r2SCAN run on Mo3Ti5 [Pmm2] finished: bulk modulus = 150 GPa
r2SCAN run on BiCsHg2 [Pnma] finished: bulk modulus = 17 GPa